## θ-Al2O3 [C2/m], Mg on Al's site next to a vacancy of O, charge 0, spin 1/2, on the O site with 3 Al at a mean 1.83 Å and the Al site with 6 O at a mean 1.93 Å, about C1 symmetry, nucleus: O with 3 Al at 1.80 to 1.95 Å and 1 Mg at 2.10 Å, 4.24 Å from the atom with the most spin
HSE06 results
remark: this charge is never the stable one
principal component of A(¹⁷O) with the smallest absolute value: -12.8 MHz
intermediate-magnitude principal value of the ¹⁷O hyperfine tensor: -12.8 MHz
¹⁷O HFC principal value Aii (greatest in magnitude): -20.1 MHz
core spin-polarisation contribution to A_iso(¹⁷O): 1.56 MHz